First-principles data

Q: What does HSE give for the chlorine-silicon pair (ClC–SiC) in 4H-SiC (4H polytype, charge +2, spin 1/2, on the hexagonal site of C and the quasi-cubic site of C, about Cs symmetry, nucleus: Si with 4 C at 1.88 to 1.92 Å and 1 Si at 2.62 Å, 2.62 Å from the atom with the most spin) (remark: the isotropic part lacks core polarization)?
A: The ²⁹Si A-tensor principal component of least magnitude is 1.18 MHz, the intermediate-magnitude principal value of the ²⁹Si hyperfine tensor is 1.31 MHz and the largest-magnitude principal component of A(²⁹Si) is -3.14 MHz.

Task: estimate the HSE result for the gallium-chromium pair (Ga_Si–Cr_i) in diamond cubic Si (Fd-3m) (charge 0, spin 5/2, about C3v symmetry, nucleus: Si with 4 Si at 2.36 Å, 4.53 Å from the atom with the most spin, mean of 3 alike) (remark: the isotropic part lacks core polarization).
Answer: ²⁹Si A-tensor principal component of least magnitude -2.52 MHz, intermediate-magnitude principal value of the ²⁹Si hyperfine tensor -2.66 MHz and largest-magnitude principal component of A(²⁹Si) -3.17 MHz